According to DFT-HSE06, cubic diamond (carbon) has a zone-centre transverse optical phonon frequency of 1372 cm^-1 and a LO(Γ) frequency of 1372 cm^-1. Experimentally, it has a zone-centre TO phonon of 1333 cm⁻¹ (diamond, single crystal, Raman spectroscopy) and a zone-centre LO phonon of 1332 cm⁻¹ (diamond).